Computed values

Q: What does optB88-vdW give for the (110) surface of PtCu4 in I4/mmm (7.7 Å film)?
A: The work function is 5.26 eV.

Q: What does HSE give for a slab cut parallel to the (001) plane of SrIrIn$_{2}$ (~8 Å thick, outermost In replaced by Cd)?
A: The calculated band gap is 0.00 eV.

Task: estimate the GGA-PBEsol result for a slab cut parallel to the (100) plane of MoIr$_{8}$ (~8 Å slab cut parallel to {110} of the cubic parent structure, with Pd occupying the outermost Ir sites).
Answer: work function 4.74 eV

Task: estimate the r²SCAN result for substitutional Sb on the Cu site in stannite-type Cu$_{2}$CdGeTe$_{4}$ (1 out of 8).
Answer: lattice constant a 6.338 Å, lattice constant c 11.96 Å, mean distance from the doped site to its 4 nearest neighbours 2.980 Å and change in volume per atom 4.662 %

Q: What does AM05 give for TaCo2Al in Fm-3m (remark: doubtful)?
A: The spin polarisation near the Fermi level is -7.24 %.

Task: estimate the SOGGA result for the (11-20) surface of LaRu in P63/mmc (7.3 Å film).
Answer: work function 3.16 eV

Task: estimate the r²SCAN result for a neutral Pd vacancy in Pd$_{6}$BiO$_{8}$ in Fm$\bar{3}$m, no. 225 (30-atom supercell, referenced to the pure elements).
Answer: formation energy 1.25 eV

Task: estimate the GGA-PBEsol result for Mg$_{2}$Sc$_{6}$O(111) surface in Fm$\bar{3}$m, no. 225 (5.2 Å thick layer).
Answer: work function 3.92 eV